With HSE06//r²SCAN+rVV10, we obtain for the removal of one surface atom as CBr2(g) on diamond(100)-(2×1), with one H on each dimer atom, after replacing 7.9 H per nm² by Br (surface unit cell of 1.01 nm²) (remark: not checked against measurements; an upper bound) an E_rem, lowest value among the sites found, any ligands sourced from the surface of 8.17 eV.
With r²SCAN+rVV10//rev-vdW-DF2, we obtain for H elimination from adsorbed Ru(dmpd)2, Ru(dmpd)2* → Ru(CH3C(CH2)CHC(CH2)CH2)(dmpd)* + H*, on Ru(10-15) at a NH precoverage of 5.9 nm⁻² (1.69 nm² cell, dmpd: 2,4-dimethylpentadienyl) (remark: the same calculation in rev-vdW-DF2 missed its lab check on clean surfaces' barriers; the layer rearranges into a higher form than its reference, and a lower one may exist; the search may have missed a lower arrangement of the layer) an intrinsic activation energy of the surface step, from the adsorbed reactant of 0.46 eV, a TS energy vs. gas-phase reactant of -1.74 eV and a coverage-induced shift of the transition-state energy from its clean-surface value, both relative to the gas phase of 2.92 eV.
With rev-vdW-DF2, we obtain for a 3-layer stack of BN in Ab Ca Ab stacking (sites lettered from the bottom, anions in capitals) (remark: not checked against measurements; this method probably binds layers somewhat too strongly) an areal binding energy per interlayer interface of 20.84 meV/Å^2.
Calculations on an O atom (bonded to 3 Ga; 3.29 Å from the defect) at an O vacancy holding one H (charge -1; as H on metal; the missing O was bonded to 3 Ga; nearest metals Ga at 1.4 Å, Ga at 1.7 Å, Ga at 2.1 Å, Ga at 3.1 Å and Ga at 3.5 Å) in non-crystalline Ga2O3 with DFT (r2SCAN) (remark: not checked against measurements; a learned potential made the glass; metals trap two of the electrons; without the cell's charged background, about 0.2 eV higher per unit of positive charge; with the core hole its sign may differ) yield an initial-state contribution to the O 1s binding energy shift from the average over O atoms in the defect-free film of 0.20 eV and an initial-state O 1s core-level shift (CLS) from the same atom's binding energy in the pristine structure of 0.01 eV.
Calculations on O on As's site next to Si on As's site in zinc-blende GaAs [F-43m] (charge 0, Cs symmetry, local vibrational mode: the 2nd highest of 6) with PBEsol at r²SCAN's lattice yield an ω_harm (64-site cell, 1 k-point) of 385 cm-1.
With HSE06 ΔSCF, we obtain for an N atom (bonded to 1 C at 1.55 Å and 2 Si at 1.78 to 1.80 Å; bonded to the added C; 0.9 Å into the 4H-SiC from the interface) at C on Si's site (charge 0; 0.9 Å into the 4H-SiC from the interface) in a stack of nitrided SiO2/4H-SiC(11-20) (remark: atoms' shifts narrowly missed their lab check; one small model of the interface) a N 1s core-electron binding energy (CEBE) from the 4H-SiC VBM, with one-line calibration to experiment of 396.44 eV.
With rev-vdW-DF2//r²SCAN+rVV10, we obtain for the reaction Cl(g) → Cl(surface) on initially clean Au(111) after adsorption of 10.3 Cl atoms per nm² (surface unit cell of 0.87 nm²) (remark: r2SCAN+rVV10 missed its lab check; a rebuilt layer, which a real surface needn't reach) a ΔE_r averaged over coverage from 0 to this value of -2.23 eV.
With ωB97M-V//r²SCAN+rVV10, we obtain for EtOH adsorbed on bare amorphous Al2O3 (coverage 0.90 per nm², reacted: split into C2H5O (on Al) and H (on O), 1 O-H bond opened) (remark: not checked against measurements; one small patch, and a learned potential made the glass; other products may be lower) an E_ads for reactive adsorption from the gas phase (negative if exothermic) of -2.20 eV.
With DFT (PBEsol), we obtain for wurtzite GaN with Be on 16.7% of the cation sites and Hf on 16.7% of the cation sites (stress-free, one quasi-random Ga32Be8Hf8N48 cell, lowest unconstrained path found for polarization reversal in 48 formula units) (remark: not checked against measurements) a ferroelectric switching barrier of 70.4 meV per formula unit.
With hybrid DFT (HSE06), we obtain for Na on Mg's site next to Na on Mg's site in MgO [Fm-3m] (charge 0, spin 1, about D2h symmetry, nucleus: O with 5 Mg at 2.04 to 2.12 Å and 1 Na at 2.19 Å, 3.15 Å from the atom with the most spin, mean of 4 alike) (remark: HSE06, which gave the structure, may spread the hole too far) a ¹⁷O Fermi contact term of -1.34 MHz, a ¹⁷O anisotropic hfi parameter (A∥ − a)/2 of -2.06 MHz, an oxygen-17 quadrupole coupling constant (QCC) of 0.94 MHz, an EFG asymmetry parameter η of 0.10, a spin density integrated over the atom's Voronoi cell of 0.033 electrons and a site-projected net spin of s character (PAW sphere) of 0.001 electrons.
With hybrid DFT (HSE06), we obtain for YPtGe2 [Immm] (r2SCAN structure, axes a < b < c) a mean Fermi velocity v_F of 6.95 ×10⁵ m/s.
Calculations on an ordered monolayer of the phosphonic acid C7H9O3P (R-PO(OH)2 → RPO3H* + H*, R = benzyl, H* on a surface anion) on pristine AlN(10-10) with rev-vdW-DF2 (remark: not checked against measurements; a small difference, which magnifies errors; at one density or more, protons moved, so the layer isn't quite the equation's product; at one density or more, the molecules pull a cation off the surface, and may etch it) yield an incremental reaction energy per added molecule (3.24 → 4.32 nm⁻², negative if exothermic) of -2.9 eV.
Calculations on the recoil ejection of MoN from the surface of initially bare Mo(110), then modified (added N: 1.2 per nm²) (kick along the outward normal to the group MoN as a whole with ligands that it shared with its neighbours, which has 10 Mo-Mo and 3 N-Mo bonds to the surface and whose Mo lies 1.10 Å below the highest atom, 0.84 nm² cell at 0 K, one trajectory after a recoil of 9.319 eV, the departing fragment being the kicked atoms with any ligands that hung on them, less any that have broken away) with r²SCAN molecular dynamics yield a force opposing the fragment's departure at 147.86 fs of 4.37 eV/Å, a force opposing the fragment's departure at 201.01 fs of 4.31 eV/Å and a force opposing the fragment's departure at 228.41 fs of 0.17 eV/Å.
Calculations on aqueous [V(NH3)(H2O)5]²⁺ (octahedral, quartet) with ωB97M-V/SMD//B3LYP-D4 with no outer waters yield an energy of the highest occupied molecular orbital of -7.750 eV, a LUMO energy level (E_LUMO, potentially a diffuse state) of 0.347 eV, a continuum solvation free energy ΔG_solv of -867.0 kJ mol⁻¹ and a dipole moment about the center of mass of 2.64 D.
With r²SCAN with HSE06 band edges, we obtain for Ba substituting for Y in Al3 N4 Y1 [Cm] (alloy with ordered site occupancies) (remark: this method missed its lab check) a highest stable charge state of 1 e and a lowest charge state that is stable of -1 e.
With PBEsol on r²SCAN+rVV10 geometries, we obtain for a free-standing (111)-cut slab of CaF₂-type CeO2 (Fm-3m) containing 6 cation planes (1×2 cell, bare, 2 Gd on Ce sites and 1 O vacancy per 102 Å² cell, dopants in the outermost cation layer) (remark: not checked against measurements) a solution energy (taking up bixbyite Gd2O3 and giving off fluorite CeO2) of 0.187 eV per Gd and a change in vacuum-level discontinuity on dopant incorporation (surface near the dopants minus remote surface) of -0.30 eV.
Calculations on the (1 0 0) surface plane of silicon carbide [F-43m] (19.6 Å slab, cut between atomic planes 1.09 Å apart, with Si outermost on one side and C on the other, reconstructed in a cell of 4.35 × 4.35 Å, on the side cut with Si outermost, for the outermost Si atom) with DFT (r2SCAN) (remark: may depend on the slab's thickness) yield a QTAIM atomic charge of 1.34 e and a shortest Si-C interatomic distance of 1.898 Å.
Calculations on a Ti atom (bonded to 4 N, and to 2 Al of the surface) of intact adsorbed Ti(NMe2)4 on adsorbate-free Al(111) (surface coverage 0.91 nm⁻²) with r²SCAN ΔSCF on r²SCAN+rVV10 geometries (remark: not checked against measurements; partly dissociated, with a bond stretched by over 18%; less sure for a transition metal in a compound) yield a core-level Ti 2p3/2 binding-energy shift (relative to Ti bonded to 4 N in gaseous Ti(NMe2)4, after adding the adsorbate-free surface's work function) of -1.32 eV, an initial-state part of the Ti 2p3/2 shift (relative to Ti bonded to 4 N in gaseous Ti(NMe2)4, after adding the adsorbate-free surface's work function) of 1.93 eV and a final-state (screening) part of the Ti 2p3/2 shift (relative to Ti bonded to 4 N in gaseous Ti(NMe2)4, after adding the adsorbate-free surface's work function) of -3.25 eV.
Calculations on an O atom (neighbours Ga at 1.85 Å (which has 5 O), Ga at 1.91 Å (3 O), In at 2.12 Å (6 O); 2.61 Å from the defect) at an O vacancy holding one H (charge -1; as H on metal; the missing O was bonded to 2 Ga; nearest metals Ga at 1.4 Å, Ga at 1.7 Å, Ga at 2.6 Å, In at 2.9 Å and In at 3.5 Å) in amorphous indium-gallium oxide (1:2 In:Ga) with DFT (r2SCAN) (remark: such values missed their lab check; a learned potential made the glass; metals trap two of the electrons, and in HSE06 such forms are almost never as stable as charge +1) yield a C_Q (e²qQ/h) of ¹⁷O of 4.85 MHz and an EFG asymmetry parameter η of 0.38.
Calculations on the recoil ejection of HfBr from the surface of reconstructed bare monoclinic HfO2(001) with O then replaced by 2 Br at 0.9 per nm² (E_kick = 20.49 eV away from the surface along its normal, on HfBr as a whole incl. bridging ligands, single run, 5 Hf-O and 2 Br-Hf anchoring bonds, Hf 1.92 Å below the topmost atom, 1.06 nm² cell, 0 K) with r²SCAN molecular dynamics yield a HfBrO2 desorption angle, measured from the normal as it comes clear of 40 degrees, a translational kinetic energy of HfBrO2 parallel to the surface at the moment of escape of 1.15 eV, an internal (rotational + vibrational) kinetic energy of the ejected HfBrO2 as it comes clear of 1.90 eV, an instantaneous kinetic energy of the substrate atoms as the HfBrO2 breaks clear of 2.45 eV and a largest slab-atom displacement at the moment the ejected HfBrO2 comes clear of 1.69 Å.
Calculations on a free-standing (101) film of 6 cation layers cut from tetragonal (P42/nmc) Hf0.5Zr0.5O2 (indexed on a 3.6 × 3.6 × 5.2 Å cell, Hf and Zr in alternate planes, with 2 H2O taken up on each face, doped with 1 Ge for Hf per 45 Å² cell, dopants in the outermost cation layer at the face with the higher vacuum level before doping) with r²SCAN+rVV10 (remark: not checked against measurements) yield a Ge dopant formation energy with rutile GeO2 as source and monoclinic HfO2 as sink of -0.031 eV per Ge.
With LAK on r²SCAN geometries, we obtain for an O atom (bonded to 3 In and 1 Zn; 3.15 Å from the defect) at an O vacancy holding one H (charge +1; as H on metal; the missing O was bonded to 2 In and 2 Zn; nearest metals Zn at 1.7 Å, Zn at 1.8 Å, In at 2.5 Å, In at 2.7 Å and Zn at 3.6 Å) in amorphous In-Ga-Zn oxide (In:Ga:Zn = 3:1:1) (remark: such values missed their lab check; a learned potential made the glass) a C_Q (e²qQ/h) of ¹⁷O of -1.79 MHz.
With TASK, we obtain for C_Ga near the Al2O3/In0.5Ga0.5As(001) heterointerface on the cation-terminated face (depth 2.9 Å in In0.5Ga0.5As from interface 1, upper cation-terminated In0.5Ga0.5As(001)/Al2O3 interface) (remark: one site in one model; one charge is only metastable; includes a wider rearrangement of the stack; the defect moves or rebonds away from this site; the same calculation in HSE06 missed its lab check) a +2/+1 trap level above the In0.5Ga0.5As valence band edge of -0.16 eV and a 0/-1 trap level above the In0.5Ga0.5As valence band edge of 0.88 eV.
With DFT (r2SCAN), we obtain for a Ga atom (bonded to 5 O; 3.75 Å from the defect) at an O vacancy (charge +2; the missing O was bonded to 4 In; nearest metals In at 2.0 Å, In at 2.6 Å, In at 2.6 Å, In at 2.7 Å and In at 3.6 Å) in a-In–Ga–Zn–O with cation ratio In:Ga:Zn = 4:1:1 (remark: such values missed their lab check; a learned potential made the glass; includes a lasting rearrangement of the glass) a ⁷¹Ga QCC (C_Q) of 9.2 MHz and an EFG asymmetry parameter η of 0.70.
Calculations on O vacancy near the amorphous HfO2/amorphous InGa3Zn2O8 interface (2.0 Å deep in a-HfO2, measured from interface 1) with hybrid DFT (HSE06) (remark: one site in one model; one charge is only metastable; includes a wider rearrangement of the stack; a lower structure may be missing; this method missed its lab check) yield a (+2/+1) charge transition level above the a-InGa3Zn2O8 VBM of 6.25 eV and a (+2/0) charge transition level above the a-InGa3Zn2O8 VBM of 5.15 eV.
Calculations on the reactant complex of the gas-phase protolysis Zr(NH2)3Cl + NH3 → Zr(NH2)4 + HCl (singlet) with r²SCAN-D4//ωB97X-D3(BJ) (remark: not checked against measurements) yield an enthalpy at 298 K with respect to the infinitely separated reactants of -57.9 kJ mol⁻¹.
Calculations on the SnS-type PbS monolayer (zero-polarization structure, full cell relaxation) with DFT (r2SCAN) (remark: not checked against measurements; it has no polar well) yield an energy relative to the polar phase of 0.00 meV per 4-atom cell.
Calculations on a C atom (in CHO; bonded to H and O, and to N of the surface) of reacted CO (turned into CH2NO (with NH2 from the slab, on Si)) on α-cristobalite SiO2(101) surface with 4.9 NH2 groups per nm² (surface coverage 0.61 nm⁻²) with HSE06 ΔSCF on r²SCAN+rVV10 geometries (remark: not checked against measurements; one of several forms of this termination; the surface is metastable, as it has a lower form; other products may be lower; less sure, as electrons probably drifted into a level that the hole pulls down) yield a C 1s core-electron binding energy shift (ΔCEBE) relative to C bound to O in an isolated CO molecule of -3.98 eV.
Calculations on an F atom (bonded to C; one of 3 alike) of intact adsorbed CF4 on bare β-Si3N4(0001) (coverage 0.67 per nm²) with HSE06 ΔSCF on r²SCAN+rVV10 geometries (remark: its lab check passed, but had no case like this; the surface is metastable, as it has a lower form; at best metastable, as a reacted form is lower; less sure, as electrons probably drifted into a level that the hole pulls down) yield a BE(F 1s) relative to E_vac of the surface prior to adsorption (single-line experimental calibration) of 695.82 eV.
With LAK on r²SCAN geometries, we obtain for Mn-substituted 3C-SiC (F-43m) at a doping level of 1.5×10²¹ atoms/cm³ (3.12% of C lattice positions) (dopants neutral and periodically arranged, cell fixed at undoped r2SCAN, Wyckoff site symmetry m, no SOC) (remark: not checked against measurements; another form is close in energy, and other methods may prefer it; the valence band edge is ill-defined) a calculated mean position of the third-lowest in-gap impurity band in the majority-spin channel above E_v of 0.990 eV, a calculated bottom of the third-lowest majority-spin impurity band in the gap (above the valence band edge) of 0.93 eV, a calculated top of the third-lowest majority-spin impurity band in the gap (above the valence band edge) of 1.07 eV, a degree of filling of the third-lowest majority-spin impurity band in the band gap of 100 %, a share on Mn of the third-lowest majority-spin impurity band in the gap of 75 % and a share on Mn's neighbors of the third-lowest majority-spin impurity band in the gap of 4 %.
Calculations on an O atom (bonded to 2 Ga and 2 Zn; 2.57 Å from the defect) at an O vacancy (charge 0; the missing O was bonded to 2 Ga and 1 Zn; nearest metals Zn at 1.3 Å, Ga at 1.6 Å, Ga at 2.8 Å, Ga at 3.2 Å and Ga at 3.5 Å) in amorphous gallium-zinc oxide (2:1 Ga:Zn) with HSE06 on r²SCAN geometries (remark: such values missed their lab check; a learned potential made the glass; includes a lasting rearrangement of the glass) yield a C_Q (e²qQ/h) of ¹⁷O of 2.43 MHz.
With DD-RSH-CAM, we obtain for Ga substituting for Ge in ordered GeSe0.25S0.75 [P-1] (ordered compound, not a random alloy, Wyckoff site 2i, 3 × S at d_avg = 2.44 Å) a nearest-neighbour Ga–S distance, charge state +1 of 2.31 Å, a Δr(Ga) from the lattice site, q = +1 of 0.30 Å, a nearest-neighbour Ga–S distance, charge state 0 of 2.41 Å, a Δr(Ga) from the lattice site, q = 0 of 0.11 Å, a nearest-neighbour Ga–S distance, charge state -1 of 2.59 Å and a Δr(Ga) from the lattice site, q = -1 of 0.22 Å.